First-principles data

compound	space group	case	method	remark	result
m-hafnia	-	zirconium-on-hafnium substitution neighboring an interstitial copper atom, q = 0, S = 1/2, approximately C1 symmetry	DD-PBE0 on HSE06 geometries	this charge is never the stable one	N↑ − N↓ summed over all Cu atoms 0.24 electrons; N↑ − N↓ summed over all Hf atoms 0.17 electrons; N↑ − N↓ summed over all O atoms 0.33 electrons; N↑ − N↓ summed over all Zr atoms 0.25 electrons
rutile germania	P4$_2$/mnm, tetragonal	copper-on-germanium substitution, 0 charge state, S = 3/2, symmetry close to Cs	r2SCAN on HSE06 geometries	-	N↑ − N↓ summed over all Cu atoms 1.07 electrons; N↑ − N↓ summed over all Ge atoms -0.03 electrons; N↑ − N↓ summed over all O atoms 1.96 electrons